Calculated properties

When C15 LaNi2 is calculated with r²SCAN (remark: metallic, and in good metals electrons carry most of the heat), the electronic thermal conductivity κe at 300 K estimated using the Wiedemann-Franz law is 22 W/(m K), the Pugh's ratio B/G is 3.64, the vl is 4.15 km/s, the sound velocity vT (shear mode) is 1.86 km/s, the average speed of sound is 2.10 km/s, the θ_Debye is 247 K and the κL,min is 0.68 W/(m K).
When BaY2In3 in P4/mmm is calculated with r²SCAN, the PDOS(EF) of barium 5d orbitals per eV per atom of Ba is 0.66, the PDOS(EF) of yttrium 4d orbitals per eV per atom of Y is 0.83, the PDOS(EF) of indium 5s orbitals per eV per atom of In is 0.056 and the PDOS(EF) of indium 5p orbitals per eV per atom of In is 0.35.
We ran r²SCAN+rVV10 shifted to the HSE06 gap on C11H12N2OS in P-1, No. 2 and found that its long-wavelength refractive index is 1.84, its ε∞ is 3.39, its real refractive index (589 nm) is 1.90, its double refraction at long wavelengths is 0.493, its birefringence (λ = 589 nm) is 0.576 and its Abbe number is 19.
We ran r²SCAN on Li2Nb2SeS3 in P3m1, No. 156 and found that its ΔEf is -1.43 eV/atom.
When Hf2TaIn in P4/mmm, No. 123 is calculated with r²SCAN, the absorption cross section per unit volume of a small sphere in water from 400 to 700 nm is 11 μm²/μm³ and the absorption cross section per unit volume of a small sphere in water from 700 to 1350 nm is 6.1 μm²/μm³.
When TaV3Ga2 in C2/m, No. 12 is calculated with r²SCAN, the imaginary part of the interband dielectric function at 3 eV is 20 and the imaginary part of the interband dielectric function at 5 eV is 11.
When BaMoOF4 in Pbcm, No. 57 is calculated with r²SCAN+U, the ⟨μ_spin(Mo)⟩ including induced moments is 2 μB.
When Pt2Cu2Au3 in P-1, No. 2 is calculated with r²SCAN, the bulk modulus is 180 GPa.